According to r2SCAN meta-GGA, Al substituting for Si at the C core of a 30° Shockley partial in cubic SiC (silicon carbide) [F-43m, cubic] (Burgers vector 1/6⟨112⟩, line along ⟨110⟩, glide plane (111), core structure: glide set, with its core atoms paired along the line, one defect per 12.3 Å of line) has a dNN(Al) at the dislocation core, q = -1 of 1.95 Å, a Loewdin partial charge of the aluminum atom at the dislocation core, for overall defect charge -1 of 0.81 e, a distance of the lowest-energy site from the dislocation core centre, charge state -1 of 2.7 Å and an excess Voronoi volume, in the undecorated dislocation core, of the lowest-energy site for defect charge -1 of 6.4 %.